Computed values

- Zr<sub>5</sub>Mo<sub>2</sub> (I4/mmm): HSE06 electronic DOS in a window of about ±0.2 eV centered on the Fermi energy 1.077 states/eV per atom
- YPd (Cmcm): HSE06 electronic DOS in a window of about ±0.2 eV centered on the Fermi energy 0.532 states/eV per atom, mean Fermi velocity ⟨v<sub>F</sub>⟩ 5.633 10⁵ m/s
- Mo<sub>2</sub>IrSi<sub>3</sub> (P4/mmm), under biaxial strain of +1% in the (110) plane: HSE03 electronic DOS in a window of about ±0.2 eV centered on the Fermi energy 0.542 states/eV per atom, E<sub>strain</sub> 2.445 meV/atom, average in-plane stress (σ<sub>xx</sub> + σ<sub>yy</sub>)/2 (tensile > 0) 2.795 GPa
- Ba<sub>2</sub>Au<sub>2</sub>Zn (Immm), with the lattice vectors of Ba<sub>2</sub>Rh<sub>2</sub>Zn: TM electronic DOS in a window of about ±0.2 eV centered on the Fermi energy 0.526 states/eV per atom
- CuSb (Fm-3m): LAK electronic DOS in a window of about ±0.2 eV centered on the Fermi energy 0.478 states/eV per atom, mean Fermi velocity ⟨v<sub>F</sub>⟩ 11.86 10⁵ m/s
- Nb<sub>2</sub>MoAl (P4<sub>2</sub>/mmc), with the lattice vectors of V<sub>2</sub>MoAl: PBEsol electronic DOS in a window of about ±0.2 eV centered on the Fermi energy 0.971 states/eV per atom
- MoNi<sub>6</sub>In (P4/mmm): LDA electronic DOS in a window of about ±0.2 eV centered on the Fermi energy 0.845 states/eV per atom
- FeNi<sub>5</sub> (P4/mmm): LDA electronic DOS in a window of about ±0.2 eV centered on the Fermi energy 1.372 states/eV per atom, near-E<sub>F</sub> spin polarization -71.86 %, highest spin moment of any atom 2.576 μ_B
- Ta<sub>2</sub>HfAsP<sub>2</sub> (Amm2): mBEEF electronic DOS in a window of about ±0.2 eV centered on the Fermi energy 0.632 states/eV per atom
- Y<sub>2</sub>ZrN<sub>2</sub> (R-3m): LDA electronic DOS in a window of about ±0.2 eV centered on the Fermi energy 0.470 states/eV per atom
- Ta<sub>2</sub>TiVC<sub>4</sub> (Pmm2): PBEsol electronic DOS in a window of about ±0.2 eV centered on the Fermi energy 0.864 states/eV per atom, Hill shear modulus 83.60 GPa, Hill Young's modulus E<sub>H</sub> 227.8 GPa, polycrystalline Poisson's ratio ν (Hill average) 0.362, v<sub>L</sub> (polycrystal) 6.229 km/s, polycrystalline transverse sound velocity 2.895 km/s
- Nb<sub>2</sub>Mo<sub>3</sub> (R-3m): r²SCAN electronic DOS in a window of about ±0.2 eV centered on the Fermi energy 0.533 states/eV per atom
- GaP3 (R-3m): HSEsol electronic DOS in a window of about ±0.2 eV centered on the Fermi energy 0.090 states/eV per atom
- GeSi<sub>8</sub>C (R3m), under biaxial strain of +1.5% in the (10-10) plane, other dimensions fixed: r²SCAN electronic DOS in a window of about ±0.2 eV centered on the Fermi energy 0.038 states/eV per atom, E<sub>strain</sub> 6.394 meV/atom, average in-plane stress (σ<sub>xx</sub> + σ<sub>yy</sub>)/2 (tensile > 0) 3.601 GPa
- ZrIrRhNi (Pmmm): HSE06 electronic DOS in a window of about ±0.2 eV centered on the Fermi energy 0.621 states/eV per atom, mean Fermi velocity ⟨v<sub>F</sub>⟩ 4.587 10⁵ m/s
- ordered Zn<sub>0.5</sub>Cd<sub>0.5</sub>O (P4/mmm): LDA electronic DOS in a window of about ±0.2 eV centered on the Fermi energy 0.122 states/eV per atom
- PtPdSe<sub>4</sub> (C2/m), under biaxial strain of +1.5% in the (100) plane: rVV10 electronic DOS in a window of about ±0.2 eV centered on the Fermi energy 0.375 states/eV per atom, E<sub>strain</sub> 4.168 meV/atom, average in-plane stress (σ<sub>xx</sub> + σ<sub>yy</sub>)/2 (tensile > 0) 2.093 GPa
- LuFe<sub>2</sub>Si<sub>2</sub> (I4/mmm): TM electronic DOS in a window of about ±0.2 eV centered on the Fermi energy 0.996 states/eV per atom
- CaAuSi2 (P63/mmc): AM05 electronic DOS in a window of about ±0.2 eV centered on the Fermi energy 0.328 states/eV per atom
- Nb2Al (I4/mmm), on the lattice of Nb2In: r2SCAN+SOC electronic DOS in a window of about ±0.2 eV centered on the Fermi energy 0.936 states/eV per atom, mean Fermi velocity ⟨v<sub>F</sub>⟩ 3.159 10⁵ m/s
- La<sub>2</sub>NiZnSi<sub>2</sub> (Pmm2): PBEsol (remark: doubtful: it relaxed to a cell whose proportions differ from the given one's by over 8%) electronic DOS in a window of about ±0.2 eV centered on the Fermi energy 0.770 states/eV per atom, Hill shear modulus 41.03 GPa, Hill Young's modulus E<sub>H</sub> 106.6 GPa, Drude plasma energy ħω_p averaged over directions 2.832 eV, ⟨ρλ⟩ (orientational average) 18.94 10⁻¹⁶ Ω m², polycrystalline Poisson's ratio ν (Hill average) 0.298
- Y<sub>2</sub>RhSi (Amm2): HSE06 electronic DOS in a window of about ±0.2 eV centered on the Fermi energy 0.584 states/eV per atom, mean Fermi velocity ⟨v<sub>F</sub>⟩ 3.449 10⁵ m/s
- CaAu<sub>2</sub>Sn<sub>2</sub> (P2<sub>1</sub>/m): r²SCAN (remark: doubtful) electronic DOS in a window of about ±0.2 eV centered on the Fermi energy 0.290 states/eV per atom
- Ti2SSeTe2 (Pm, no. 6): r2SCAN+rVV10 electronic DOS in a window of about ±0.2 eV centered on the Fermi energy 0.321 states/eV per atom